{"formula": "rhombohedral YOF", "case": "Ni_Y", "xc": "DD-RSH-CAM", "distance from the Ni atom to its nearest neighbour, F (charge +2) [Å]": 1.99, "displacement of the Ni atom from the lattice site (charge +2) [Å]": 0.63, "distance from the Ni atom to its nearest neighbour, O (charge 0) [Å]": 1.86, "displacement of the Ni atom from the lattice site (charge 0) [Å]": 0.66, "distance from the Ni atom to its nearest neighbour, O (charge -1) [Å]": 2.00, "displacement of the Ni atom from the lattice site (charge -1) [Å]": 0.48}
{"formula": "MgO", "case": "C_O, total spin moment of 0 μB in the +6 charge state and 1 μB in the +5 charge state", "xc": "DFT-r2SCAN", "remark": "it has rearranged away from the named sites; one charge is never the lowest (negative U); an unsure charge correction; one charge would lose its carrier to a band; from an extrapolated curve; such values missed their lab check", "relaxation energy (charge +6, from the geometry of charge +5) [eV]": 2.12, "Huang Rhys factor (charge +6, from the geometry of charge +5)": 31}
{"formula": "surface reaction Ru(CH₃C(O)CHC(CH₂)O)(acac)2(ad) → Ru(acac)2(ad) + CH₃C(O)CHC(CH₂)O(ad) on Ru (10-11)", "case": "acac: acetylacetonate", "xc": "harmonic transition-state theory on rev-vdW-DF2", "remark": "this method missed its lab check on barriers; close to its periodic image, so may depend on the cell's size", "log10 of the forward rate constant in s⁻¹ (200 °C)": 2.3, "log10 of the forward rate constant in s⁻¹ (300 °C)": 4.3, "log10 of the forward rate constant in s⁻¹ (400 °C)": 5.7}
{"formula": "EtSH adsorbed on bare Ge(111), with adatoms and rest atoms (2×2)", "case": "adsorbed as the whole molecule, 0.60 per square nanometre", "xc": "r2SCAN+rVV10", "remark": "a bond of the surface opens", "net Bader charge on the adsorbate [e]": 0.14, "vacuum level shift on adsorption [eV]": -0.53}
{"formula": "Cl hopping along the Rh/TiN coincidence interface (Rh(111) ∥ TiN(111), Ti-terminated)", "case": "16:13 lattice match, 13.9° rotation, strains of -0.4% and -0.4% in TiN", "xc": "DFT-PBEsol", "remark": "the same calculation in r2SCAN missed its lab check; an idealized interface", "migration barrier of the pair of substitutional Cl and a vacancy on Rh sites (along [-101]) [eV]": 3.00, "migration barrier of the pair of substitutional Cl and a vacancy on Rh sites (along [1-21]) [eV]": 3.00, "migration barrier of the Cl interstitial or interstitialcy (along [-101]) [eV]": 2.05, "migration barrier of the Cl interstitial or interstitialcy (along [1-21]) [eV]": 2.05}
{"formula": "Sr-doped monoclinic HfO₂ (P21/c) with Sr on 6.25% of cation sites and charge-compensating vacancies on 3.12% of O sites", "case": "in-plane cell vectors of the polar phase's (111) plane scaled by +2% biaxial strain, own orientation of lowest energy, one special quasi-random Hf₃₀Sr₂O₆₂ cell", "xc": "r2SCAN+rVV10", "remark": "not checked against measurements; the polar phase is strongly distorted", "energy relative to the polar Pca21 film [meV per formula unit]": 22.0}
{"formula": "a-GaZnO (Ga:Zn = 5:1)", "case": "Ga atom (bonded to 4 O; 3.76 Å from the defect) at interstitial H (charge +1; as a hydroxyl; nearest metals Ga at 2.5 Å, Ga at 2.5 Å, Ga at 2.8 Å, Zn at 3.1 Å and Zn at 3.3 Å)", "xc": "LAK on r2SCAN geometries", "remark": "such values missed their lab check; a learned potential made the glass", "quadrupole coupling C_Q of ⁷¹Ga [MHz]": 9.7}
{"formula": "a-InGaZnO (In:Ga:Zn = 1:1:2)", "case": "O atom (bonded to 1 Ga and 3 Zn; 2.92 Å from the defect) at interstitial H (charge -1; as H on metal; nearest metals Zn at 1.6 Å, Ga at 1.8 Å, Zn at 2.9 Å, Ga at 3.0 Å and Ga at 3.3 Å)", "xc": "LAK on r2SCAN geometries", "remark": "such values missed their lab check; a learned potential made the glass; usually not the lowest form at this charge; includes a lasting rearrangement of the glass", "quadrupole coupling C_Q of ¹⁷O [MHz]": -2.06}